DFT results

Compound; Symmetry; Case; Functional; Computed smallest valence-to-conduction band gap at the same k-point [eV]
BaCuBSe3; C2/m; -; rev-vdW-DF2; 0.625
YMoN₃; P2₁/m, no. 11; (010) surface, film 5.4 angstroms in thickness; DFT-PBEsol; 1.025
BaGaTaO₅; C2/c, no. 15; (010) surface, film 9.4 angstroms in thickness; HSE12; 3.311
La2GeI2; R-3m; sheet, 1 layer; r2SCAN+D3(BJ)-ATM; 0.665